DFT results

Q: What does r2SCAN give for Si incorporated on the Ga sublattice (Si_Ga) in YTi₂Ga₄ in I4/mmm, #139 (1 in 16)?
A: The D(E) averaged from about 0.4 eV below to about 0.4 eV above E_F is 0.705 states/eV per atom.

Task: estimate the SCAN result for Mg₂ScTa in Pmm2, #25.
Answer: D(E) averaged from about 0.4 eV below to about 0.4 eV above E_F 0.907 states/eV per atom

Q: What does PBE give for Ga incorporated on the Ge sublattice (Ga_Ge) (site 4 of 4) in Ge₄SiC in P3m1, #156 (1 in 16)?
A: The D(E) averaged from about 0.4 eV below to about 0.4 eV above E_F is 0.144 states/eV per atom.

Task: estimate the PBEsol result for a neutral Ta vacancy (Vac_Ta) (12-fold site) in Ta₃V₃B₄ in P2/m, #10 (30-atom cell).
Answer: D(E) averaged from about 0.4 eV below to about 0.4 eV above E_F 0.455 states/eV per atom

Q: What does r2SCAN give for Au incorporated on the Ag sublattice (Au_Ag) (next to 12 Ag) in Ag₃Al₄ in I4/mmm, #139 (6.67% Au)?
A: The D(E) averaged from about 0.4 eV below to about 0.4 eV above E_F is 0.286 states/eV per atom.

Q: What does LDA give for a neutral H vacancy (V_H) in ThCu₂H₂ in P6/mmm, #191 (30-atom cell)?
A: The D(E) averaged from about 0.4 eV below to about 0.4 eV above E_F is 0.489 states/eV per atom.

Task: estimate the r2SCAN+SOC result for neutral Th on the Al site (Th_Al) in ThAl₃ in P6₃/mmc, #194 (24-atom cell).
Answer: D(E) averaged from about 0.4 eV below to about 0.4 eV above E_F 0.510 states/eV per atom

Q: What does LAK give for Ta5AuS in F-43m?
A: The D(E) averaged from about 0.4 eV below to about 0.4 eV above E_F is 0.480 states/eV per atom.

Q: What does vdW-DF give for a neutral In-on-Ag antisite (site 2 of 4) in AuAg9In2 in P4/mmm (24-atom cell) (remark: doubtful)?
A: The D(E) averaged from about 0.4 eV below to about 0.4 eV above E_F is 0.307 states/eV per atom.

Task: estimate the PW91 result for Li substituting for Ni in L11 NiCu in R-3m (25% Li) (remark: doubtful).
Answer: D(E) averaged from about 0.4 eV below to about 0.4 eV above E_F 0.723 states/eV per atom

Task: estimate the MS2 result for Te incorporated on the As sublattice (Te_As) in SrAg₄AsSb in R3m, #160 (1 in 4).
Answer: D(E) averaged from about 0.4 eV below to about 0.4 eV above E_F 0.179 states/eV per atom

Task: estimate the r2SCAN result for Rh substituting for Ni in CoPt2NiAl4 in Amm2 (under +1.5% of biaxial strain in the (001) plane (on the ordered crystal's own axes), 1 in 4).
Answer: D(E) averaged from about 0.4 eV below to about 0.4 eV above E_F 0.445 states/eV per atom

Q: What does PBEsol give for W incorporated on the Mo sublattice (W_Mo) in MoFe₂B₄ in Immm, #71 (1 in 5)?
A: The D(E) averaged from about 0.4 eV below to about 0.4 eV above E_F is 0.538 states/eV per atom, the spin polarisation in the vicinity of the Fermi level is -47.99 %, the total magnetic moment per cell is 6.585 μ_B and the maximum site-projected spin moment is 0.657 μ_B.

Task: estimate the LDA result for a neutral O vacancy (next to 3 Nb and 1 Zr) in HfZrNb2O8 in Pm (24-atom cell).
Answer: D(E) averaged from about 0.4 eV below to about 0.4 eV above E_F 0.398 states/eV per atom

Task: estimate the PBEsol result for Cl substituting for C in V2AlC MAX phase in P63/mmc (25% Cl).
Answer: D(E) averaged from about 0.4 eV below to about 0.4 eV above E_F 0.661 states/eV per atom

Q: What does PBEsol give for Sb incorporated on the Si sublattice (Sb_Si) in LaAu₂Si₂ in I4/mmm, #139 (under -1% of biaxial strain in the (001) plane, 1 in 10)?
A: The D(E) averaged from about 0.4 eV below to about 0.4 eV above E_F is 0.253 states/eV per atom.